BaPt4Si4 in I4/m; HSEsol; calculated band gap: 0.0 eV